First-principles data

Rh (metallic rhodium) [Fm-3m, No. 225], cleavage along a (111) plane doped with Ti at Rh sites, 1 Ti per 4 primitive in-plane unit cells (planar density 4.0 × 10¹⁴ cm⁻²), electrically neutral cell, fracture plane between layers initially 2.19 Å apart by PBEsol on rescaled r2SCAN geometries (remark: the same calculation in r2SCAN missed its lab check; may be of another magnetic state) → relaxed ΔW_sep per Ti atom (bulk-to-surface E_seg, negative if embrittling) 0.26 eV, relative change in relaxed cleavage energy compared with the pristine crystal 3.5 %